{"formula": "Re₃Ta", "sg": "#129", "xc": "DFT-PBEsol", "c33 [GPa]": 471.7, "c44 [GPa]": 171.8, "VRH Poisson's ratio": 0.313, "v_L (polycrystal) [km s⁻¹]": 5.126, "shear sound speed (polycrystalline) [km s⁻¹]": 2.672, "Debye temperature from elastic constants [K]": 358.5}
{"formula": "HfLaAs", "sg": "#129", "xc": "DFT-PBEsol", "c33 [GPa]": 139.7, "c44 [GPa]": 25.01, "polarization-averaged intraband plasma energy [eV]": 2.712, "unscreened plasma energy in the basal plane [eV]": 2.898, "c-axis Drude plasma frequency [eV]": 2.293, "direction-averaged ρλ [10⁻¹⁶ Ω m²]": 28.13}
{"formula": "AlCa₃N₃", "sg": "#123", "xc": "HSEsol", "c33 [GPa]": 158.8, "c44 [GPa]": 25.24, "VRH Poisson's ratio": 0.298, "v_L (polycrystal) [km s⁻¹]": 6.949, "shear sound speed (polycrystalline) [km s⁻¹]": 3.725, "Debye temperature from elastic constants [K]": 492.7}
{"formula": "Hg₃Pt₂Sr", "sg": "#191", "xc": "DFT-PBEsol", "c33 [GPa]": 188.8, "c44 [GPa]": 36.73, "VRH Poisson's ratio": 0.369, "v_L (polycrystal) [km s⁻¹]": 3.094, "shear sound speed (polycrystalline) [km s⁻¹]": 1.411, "Debye temperature from elastic constants [K]": 169.0}
{"formula": "GaAgSe₂", "sg": "#84", "xc": "DFT-PBEsol", "c33 [GPa]": 41.35, "c44 [GPa]": 0.69, "VRH Poisson's ratio": 0.320}
{"formula": "PbPtSbO₆", "sg": "#149", "xc": "DFT-HSE06", "c33 [GPa]": 122.6, "c44 [GPa]": 57.77, "VRH Poisson's ratio": 0.288, "v_L (polycrystal) [km s⁻¹]": 4.830, "shear sound speed (polycrystalline) [km s⁻¹]": 2.634, "Debye temperature from elastic constants [K]": 370.2}
{"formula": "AlPt₂ScCa", "sg": "#119", "xc": "DFT-PBEsol", "c33 [GPa]": 182.1, "c44 [GPa]": 21.92, "polarization-averaged intraband plasma energy [eV]": 4.034, "unscreened plasma energy in the basal plane [eV]": 4.024, "c-axis Drude plasma frequency [eV]": 4.052, "direction-averaged ρλ [10⁻¹⁶ Ω m²]": 15.73}
{"formula": "CsClF₆", "sg": "#148", "xc": "DFT-PBEsol", "c33 [GPa]": 29.25, "c44 [GPa]": 2.98, "VRH Poisson's ratio": 0.290, "v_L (polycrystal) [km s⁻¹]": 2.254, "shear sound speed (polycrystalline) [km s⁻¹]": 1.227, "Debye temperature from elastic constants [K]": 156.3}
{"formula": "B₂NP", "sg": "#160", "xc": "DFT-HSE06", "c33 [GPa]": 643.8, "c44 [GPa]": 194.7, "VRH Poisson's ratio": 0.171, "calculated Vickers hardness (empirical relation) [GPa]": 29.75, "v_L (polycrystal) [km s⁻¹]": 12.46, "shear sound speed (polycrystalline) [km s⁻¹]": 7.848}
{"formula": "CuAgHf₄", "sg": "#123", "xc": "DFT-PBEsol", "c33 [GPa]": 167.8, "c44 [GPa]": 77.13, "VRH Poisson's ratio": 0.303, "v_L (polycrystal) [km s⁻¹]": 3.983, "shear sound speed (polycrystalline) [km s⁻¹]": 2.118, "Debye temperature from elastic constants [K]": 264.0}
{"formula": "Ga2AlBN4", "sg": "P-42m", "xc": "DFT (LDA)", "c33 [GPa]": 354.4, "c44 [GPa]": 189.9, "VRH Poisson's ratio": 0.260, "calculated Vickers hardness (empirical relation) [GPa]": 21.36, "v_L (polycrystal) [km s⁻¹]": 9.274, "shear sound speed (polycrystalline) [km s⁻¹]": 5.283}
{"formula": "Zn₂Pt₃Sb", "sg": "#164", "xc": "DFT-PBEsol", "c33 [GPa]": 129.7, "c44 [GPa]": 42.15, "polarization-averaged intraband plasma energy [eV]": 5.665, "unscreened plasma energy in the basal plane [eV]": 5.702, "c-axis Drude plasma frequency [eV]": 5.591, "direction-averaged ρλ [10⁻¹⁶ Ω m²]": 12.49}
{"formula": "AlPdCaSi₂", "sg": "#119", "xc": "DFT-PBEsol", "c33 [GPa]": 214.9, "c44 [GPa]": 64.20, "polarization-averaged intraband plasma energy [eV]": 4.451, "unscreened plasma energy in the basal plane [eV]": 4.725, "c-axis Drude plasma frequency [eV]": 3.846, "direction-averaged ρλ [10⁻¹⁶ Ω m²]": 19.70}
{"formula": "Cd4S3Te", "sg": "P-4m2", "xc": "DFT-PBEsol", "c33 [GPa]": 64.63, "c44 [GPa]": 21.76, "VRH Poisson's ratio": 0.368, "v_L (polycrystal) [km s⁻¹]": 3.837, "shear sound speed (polycrystalline) [km s⁻¹]": 1.756, "Debye temperature from elastic constants [K]": 196.7}
{"formula": "SiGe₄C", "sg": "#156", "xc": "DFT (LDA)", "c33 [GPa]": 229.9, "c44 [GPa]": 60.56, "VRH Poisson's ratio": 0.229, "calculated Vickers hardness (empirical relation) [GPa]": 9.576, "v_L (polycrystal) [km s⁻¹]": 5.938, "shear sound speed (polycrystalline) [km s⁻¹]": 3.521}
{"formula": "Ru₂LaAsP", "sg": "#107", "xc": "DFT-PBEsol", "c33 [GPa]": 94.27, "c44 [GPa]": 67.18, "polarization-averaged intraband plasma energy [eV]": 4.151, "unscreened plasma energy in the basal plane [eV]": 3.352, "c-axis Drude plasma frequency [eV]": 5.405, "direction-averaged ρλ [10⁻¹⁶ Ω m²]": 14.57}